Crystal  Case  Method  Remark  ΔG of reaction (25 °C) [kJ mol⁻¹]
solution-phase reaction HF + SiF$_2$(OH)(OSiF$_3$) → SiF$_4$ + SiF$_2$(OH)$_2$ (solvent: water)  undissociated molecules at 1 mol/L in pure water, no explicit solvent  PBE0-D3(BJ)/SMD//B3LYP-D4  checked against only a few measurements; the continuum hydrates HF too weakly  -21.1